Relaxed structures from a DFT study of Al on Sn's site next to N on O's site in SnO2 (P42/mnm)

They can include metastable forms, forms that only their symmetry keeps from distorting, and reference structures, such as a clean host or a free molecule. Many lattices were held, and may come from another functional. Learned potentials proposed many of the starting structures, and made any amorphous part.

A supercell with the defect (1 Al, 1 N, 79 O and 39 Sn atoms, charge -1, net moment 1 μB), relaxed in HSE06:
120
Lattice="9.5191 -4.7596 -6.4013 -4.7596 -9.5191 6.4013 -9.5191 4.7596 -6.4013" pbc="T T T"
O 0.868 -0.924 -11.294
Sn 0.001 -0.002 -9.676
O 1.439 -3.3 -9.607
O -1.464 -1.452 -9.6
O -3.292 1.451 -9.604
O -3.836 -5.668 -7.998
O -0.932 -3.834 -8.004
O 3.818 -3.834 -8.004
Sn -2.391 -2.37 -8.007
Sn 2.36 -2.375 -8.007
O -3.854 -0.912 -7.997
O 0.909 -0.923 -8.021
O -5.699 0.944 -8.008
N -3.385 -8.154 -6.402
O -1.446 -6.22 -6.401
O 3.299 -6.216 -6.402
Sn -0.014 -4.763 -6.402
Sn -4.765 -4.748 -6.402
Sn 4.752 -4.747 -6.402
O -3.309 -3.291 -6.402
O 1.442 -3.3 -6.402
O 6.186 -3.281 -6.402
O -1.466 -1.457 -6.402
O -6.23 -1.447 -6.402
Sn -4.784 0.029 -6.402
Sn -0.001 -0.006 -6.402
O -8.048 1.42 -6.402
O -3.293 1.457 -6.402
O -5.676 -8.648 -4.892
O -0.902 -8.618 -4.803
O 3.838 -8.601 -4.803
Sn -7.094 -7.186 -4.812
Sn -2.4 -7.175 -4.812
Sn 2.379 -7.139 -4.801
Sn 7.165 -7.099 -4.821
O -3.836 -5.669 -4.805
O 0.924 -5.678 -4.799
O 5.67 -5.669 -4.8
O -5.677 -3.824 -4.796
O -0.932 -3.834 -4.799
O 3.818 -3.834 -4.799
Sn -7.143 -2.379 -4.8
Sn -2.391 -2.37 -4.796
Sn 2.36 -2.375 -4.796
O -8.613 -0.936 -4.797
O -3.854 -0.912 -4.807
O 0.909 -0.923 -4.782
O -5.7 0.944 -4.796
Sn -7.19 2.416 -4.812
O -1.474 -10.971 -3.206
Sn 0.012 -9.54 -3.198
Sn 4.773 -9.515 -3.202
O -3.301 -8.074 -3.184
O 1.463 -8.068 -3.202
O 6.22 -8.046 -3.217
O -6.192 -6.232 -3.208
O -1.464 -6.235 -3.214
O 3.296 -6.213 -3.201
Sn -9.508 -4.78 -3.204
Sn -4.747 -4.755 -3.199
Sn -0.016 -4.764 -3.203
Sn 4.749 -4.744 -3.197
O -8.056 -3.308 -3.2
O -3.299 -3.286 -3.185
O 1.439 -3.3 -3.196
O -10.983 -1.476 -3.188
O -6.223 -1.453 -3.201
O -1.464 -1.452 -3.204
Sn -9.534 -0.004 -3.199
Sn -4.77 0.016 -3.205
O -3.292 1.452 -3.2
Sn 0.001 -0.002 -3.127
Sn 2.425 -11.945 -1.59
O 0.942 -10.465 -1.607
O -5.673 -8.61 -1.619
O -0.905 -8.611 -1.596
O 3.842 -8.584 -1.606
Sn -7.116 -7.152 -1.605
Sn -2.373 -7.156 -1.602
Sn 2.376 -7.138 -1.602
O -8.573 -5.693 -1.603
O -3.825 -5.681 -1.599
O 0.906 -5.696 -1.605
O -10.421 -3.858 -1.599
O -5.681 -3.841 -1.6
O -0.93 -3.844 -1.599
Sn -11.919 -2.415 -1.59
Sn -7.14 -2.379 -1.601
Sn -2.353 -2.339 -1.581
Sn 2.33 -2.344 -1.59
O -8.596 -0.918 -1.603
O -3.849 -0.909 -1.602
O 0.869 -0.923 -1.509
O -1.467 -10.981 0
O 3.3 -10.96 0
Sn 0.024 -9.552 0
O -3.298 -8.071 0
O 1.467 -8.073 0
O -10.962 -6.228 0
O -6.197 -6.225 0
O -1.456 -6.228 0
Sn -9.5 -4.78 0
Sn -4.743 -4.755 0
Sn -0.005 -4.762 0
O -8.054 -3.306 0
O -3.298 -3.283 0
O -1.425 -1.419 0
Al -0.061 -0.063 0
O 0.942 -10.465 1.607
O -5.673 -8.61 1.618
O -0.905 -8.611 1.595
Sn -7.116 -7.152 1.604
Sn -2.373 -7.155 1.601
O -8.573 -5.693 1.603
O -3.824 -5.681 1.598
O -0.93 -3.844 1.599
O -1.475 -10.971 3.206
O -3.301 -8.073 3.183
O -6.192 -6.232 3.208
O -5.676 -8.649 4.892
